{"compound": "V4CdO9", "space_group": "P4/n", "method": "r2SCAN+U", "largest atomic moment [μB]": 0.71, "magnetisation [T]": 0.00, "lead of parallel spins over the best other order [meV per magnetic atom]": -2}
{"compound": "Al3IrHf2", "space_group": "P63/mmc", "method": "r2SCAN", "largest atomic moment [μB]": 0.30, "magnetisation [T]": 0.14, "size of the spin polarisation at Fermi level [%]": 21, "lead of parallel spins over the best other order [meV per magnetic atom]": 18}
{"compound": "Bi2Ca3NaN4", "space_group": "Pmmm", "method": "r2SCAN", "largest atomic moment [μB]": 0.12, "magnetisation [T]": 0.00, "size of the spin polarisation at Fermi level [%]": 0.00, "lead of parallel spins over the best other order [meV per magnetic atom]": -6}
{"compound": "MnNi2S3", "space_group": "Imm2", "method": "r2SCAN", "largest atomic moment [μB]": 3.78, "magnetisation [T]": 0.11, "size of the spin polarisation at Fermi level [%]": 98, "lead of parallel spins over the best other order [meV per magnetic atom]": 25}
{"compound": "NpInBa2S6", "space_group": "P21/c", "method": "r2SCAN", "largest atomic moment [μB]": 2.34, "magnetisation [T]": 0.09, "lead of parallel spins over the best other order [meV per magnetic atom]": 11}
{"compound": "Pd4CuO5", "space_group": "Ama2", "method": "r2SCAN+U", "largest atomic moment [μB]": 0.62, "magnetisation [T]": 0.00, "lead of parallel spins over the best other order [meV per magnetic atom]": -6.2}
{"compound": "BaCaIr4", "space_group": "F-43m", "method": "r2SCAN", "largest atomic moment [μB]": 0.26, "magnetisation [T]": 0.10, "size of the spin polarisation at Fermi level [%]": 5, "lead of parallel spins over the best other order [meV per magnetic atom]": 6}
{"compound": "TiMn2", "space_group": "P63/mmc", "method": "r2SCAN", "largest atomic moment [μB]": 2.85, "magnetisation [T]": 0.00, "size of the spin polarisation at Fermi level [%]": 0.00}
{"compound": "Cr4InNiS8", "space_group": "F-43m", "method": "r2SCAN", "largest atomic moment [μB]": 2.73, "magnetisation [T]": 0.00}
{"compound": "WCu2PbO6", "space_group": "Cmcm", "method": "r2SCAN+U", "largest atomic moment [μB]": 0.67, "magnetisation [T]": 0.00, "lead of parallel spins over the best other order [meV per magnetic atom]": -26}
{"compound": "SrBr3", "space_group": "R-3c", "method": "r2SCAN", "largest atomic moment [μB]": 0.30, "magnetisation [T]": 0.09, "size of the spin polarisation at Fermi level [%]": 63, "lead of parallel spins over the best other order [meV per magnetic atom]": 6}
{"compound": "MnBa8Ge", "space_group": "P4/nmm", "method": "r2SCAN", "largest atomic moment [μB]": 3.93, "magnetisation [T]": 0.00, "size of the spin polarisation at Fermi level [%]": 23, "lead of parallel spins over the best other order [meV per magnetic atom]": -114}
{"compound": "NiRh2ZrO6", "space_group": "R3", "method": "r2SCAN", "largest atomic moment [μB]": 1.57, "magnetisation [T]": 0.21, "lead of parallel spins over the best other order [meV per magnetic atom]": 3}
{"compound": "Fe7Sn", "space_group": "Im-3m", "method": "r2SCAN", "largest atomic moment [μB]": 2.85, "magnetisation [T]": 2.08, "size of the spin polarisation at Fermi level [%]": 21, "lead of parallel spins over the best other order [meV per magnetic atom]": 156}
{"compound": "Ga3Be2Ni6Ti", "space_group": "P4mm", "method": "r2SCAN", "remark": "the magnetic order is undecided", "largest atomic moment [μB]": 0.35, "magnetisation [T]": 0.18, "size of the spin polarisation at Fermi level [%]": 10, "lead of parallel spins over the best other order [meV per magnetic atom]": 1}
{"compound": "Mn2Sb2S5", "space_group": "C2/m", "method": "r2SCAN+rVV10", "largest atomic moment [μB]": 4.23, "magnetisation [T]": 0.00, "lead of parallel spins over the best other order [meV per magnetic atom]": -50}
{"compound": "FeMo8Ta", "space_group": "P4/m", "method": "r2SCAN", "largest atomic moment [μB]": 2.82, "magnetisation [T]": 0.19, "size of the spin polarisation at Fermi level [%]": 2, "lead of parallel spins over the best other order [meV per magnetic atom]": 25}
{"compound": "CuO", "space_group": "P4/mbm", "method": "r2SCAN+U", "largest atomic moment [μB]": 0.66, "magnetisation [T]": 0.29, "lead of parallel spins over the best other order [meV per magnetic atom]": -67, "lab value": "CuO (C2/c): ordered moment 0.65 μB (for Cu)"}
{"compound": "InPbBa2O6", "space_group": "C2/m", "method": "r2SCAN+rVV10", "remark": "the magnetic order is undecided", "largest atomic moment [μB]": 0.17, "magnetisation [T]": 0.08, "size of the spin polarisation at Fermi level [%]": 93, "lead of parallel spins over the best other order [meV per magnetic atom]": 4}
{"compound": "perovskite MnCaO3", "space_group": "Pnma", "method": "r2SCAN+U", "largest atomic moment [μB]": 2.53, "magnetisation [T]": 0.00, "lead of parallel spins over the best other order [meV per magnetic atom]": -20, "lab value": "ordered moment 2.6 μB (perovskite, for Mn, neutron diffraction)"}
{"compound": "Ni2Ge3O8", "space_group": "R-3m", "method": "r2SCAN+U", "largest atomic moment [μB]": 1.69, "magnetisation [T]": 0.00, "lead of parallel spins over the best other order [meV per magnetic atom]": -85}
{"compound": "TiZr5Sc3", "space_group": "P-62m", "method": "r2SCAN", "remark": "the magnetic order is undecided", "largest atomic moment [μB]": 0.62, "magnetisation [T]": 0.00, "size of the spin polarisation at Fermi level [%]": 0.00, "lead of parallel spins over the best other order [meV per magnetic atom]": -6}
{"compound": "MgTaVCoIr2Sb3", "space_group": "Pna21", "method": "r2SCAN", "largest atomic moment [μB]": 2.29, "magnetisation [T]": 0.00, "size of the spin polarisation at Fermi level [%]": 0.00, "lead of parallel spins over the best other order [meV per magnetic atom]": -84}
{"compound": "Fe2YB2", "space_group": "I4/mmm", "method": "r2SCAN", "remark": "the magnetic order is undecided", "largest atomic moment [μB]": 1.69, "magnetisation [T]": 0.58, "size of the spin polarisation at Fermi level [%]": 8, "lead of parallel spins over the best other order [meV per magnetic atom]": 0.0}
{"compound": "NiRaO3", "space_group": "Pnma", "method": "r2SCAN+U", "largest atomic moment [μB]": 1.37, "magnetisation [T]": 0.00, "lead of parallel spins over the best other order [meV per magnetic atom]": -39}
{"compound": "Hf2MoO6", "space_group": "P-1", "method": "r2SCAN+U", "remark": "the magnetic order is undecided", "largest atomic moment [μB]": 1.15, "magnetisation [T]": 0.23, "lead of parallel spins over the best other order [meV per magnetic atom]": 0.0}
{"compound": "VNb3O5", "space_group": "P-1", "method": "r2SCAN+U", "largest atomic moment [μB]": 2.12, "magnetisation [T]": 0.00, "lead of parallel spins over the best other order [meV per magnetic atom]": -89}
{"compound": "LaNiRuP2", "space_group": "I-4m2", "method": "r2SCAN", "remark": "the magnetic order is undecided", "largest atomic moment [μB]": 0.27, "magnetisation [T]": 0.08, "size of the spin polarisation at Fermi level [%]": 48, "lead of parallel spins over the best other order [meV per magnetic atom]": 3}
{"compound": "Nb2Fe2Pb3BaO12", "space_group": "P42nm", "method": "r2SCAN", "largest atomic moment [μB]": 3.72, "magnetisation [T]": 0.00, "lead of parallel spins over the best other order [meV per magnetic atom]": -17}
{"compound": "CoFe3Ge4", "space_group": "R3", "method": "r2SCAN", "largest atomic moment [μB]": 2.11, "magnetisation [T]": 0.00, "size of the spin polarisation at Fermi level [%]": 0.00, "lead of parallel spins over the best other order [meV per magnetic atom]": -6}
{"compound": "UMnPbSrO6", "space_group": "Pc", "method": "r2SCAN+U", "remark": "the magnetic order is undecided", "largest atomic moment [μB]": 4.20, "magnetisation [T]": 0.41, "lead of parallel spins over the best other order [meV per magnetic atom]": 0.0}
{"compound": "CuNOF4", "space_group": "P21/m", "method": "r2SCAN+rVV10", "largest atomic moment [μB]": 1.10, "magnetisation [T]": 0.00, "lead of parallel spins over the best other order [meV per magnetic atom]": -288}